Computed values

| Formula | Symmetry | Case | Theory | Remark | Longitudinal wave velocity of the polycrystalline aggregate [km/s] | Polycrystalline transverse sound velocity [km/s] | Debye temperature (elastic) [K] | measured |
|---|---|---|---|---|---|---|---|---|
| AlCo4U | F-43m | - | MACE-MPA-0 (machine-learned potential) | - | 4.494 | 1.756 | 250.8 | - |
| MnNa2S2 | Ibam | on the lattice of Na2CoS2 | GGA-PBEsol | - | 4.534 | 2.092 | 261.8 | - |
| rock-salt SnS | Fm-3m | - | GGA-PBEsol | - | 4.390 | 2.433 | 280.9 | SnS (Pnma): longitudinal speed of sound 3715 m/s (ultrasonic pulse echo), transverse speed of sound 1701 m/s, or 1.701 km/s (ultrasonic pulse echo); SnS (orthorhombic, Pnma): Debye temperature 270 K (80 K) |
| Ba4Fe | Pm-3m | - | LDA | doubtful | 2.399 | 1.266 | 125.2 | - |